We ran r2SCAN+rVV10 on a free-standing (011) film of 16 cation layers cut from monoclinic (P21/c) HfO2 (bare) (remark: this method missed its lab check) and found that its change from the bulk in the spacing between cation layers 7 and 8 (counted from the surface, mean of both faces) is -0.1 % and its change from the bulk in the spacing between cation layers 8 and 9 (counted from the surface, mean of both faces) is 0.0 %.

We ran r2SCAN+rVV10 on an m-ZrO2 (-101) slab in vacuum (P21/c, 8 cation layers) (1 O adsorbed as peroxide per 35 Å² cell on each surface) (remark: not checked against measurements) and found that its change from the bulk in the spacing between cation layers 7 and 8 (counted from the face with the higher vacuum level) is -8.2 %.

We ran r2SCAN+rVV10 on a freestanding (011)-oriented Hf0.5Zr0.5O2 thin film 8 cation layers thick, cut from the ferroelectric orthorhombic Pca2_1 phase (polar axis c, Hf and Zr in alternate planes, with 1 × (O replaced by N on the positive face and O replaced by F on the negative face) per 37 Å² cell) (remark: not checked against measurements) and found that its change from the bulk in the spacing between cation layers 7 and 8 (counted from the polarization's positive face) is -9.5 %.